| formula | method | remark | log10 k_fwd (s⁻¹) at 200 °C | log10 k_fwd (s⁻¹) at 300 °C | log10 k_fwd (s⁻¹) at 400 °C | log₁₀(k_−1/s⁻¹), reverse step, per site with θ = 1 for each reacting adsorbate, T = 300 °C |
|---|---|---|---|---|---|---|
| the reaction Ti(CH3CH(CH2)CH3)F3* → Ti(CH3C(CH2)CH3)F3* + H* on Al-terminated γ-TiAl(110) | harmonic transition-state theory on RPBE//rev-vdW-DF2 | the barrier may be too low, as DFT didn't follow the whole path | 7.8 | 8.7 | 9.4 | 10.2 |